Calculated properties

hydroxylated α-cristobalite SiO2(101) (single silanols, 4.9 OH/nm²), reaction O-AlH2(NMe3)* + H2O → O-AlH(OH)(NMe3)* + H2 (co-reactant's ligand exchange; following O-H* + AlH3(NMe3) → O-AlH2(NMe3)* + H2; the grafted Al is bonded to one O of the surface), 1.63 nm² supercell | transition-state theory on RPBE//r2SCAN+rVV10 (remark: r2SCAN+rVV10 missed its lab check on barriers; a higher saddle may lie on the way) | log10(k_f/s⁻¹) at 300 °C starting from the adsorbed pre-reaction complex: 6.3 | log10(k_f/s⁻¹) at 400 °C starting from the adsorbed pre-reaction complex: 7.0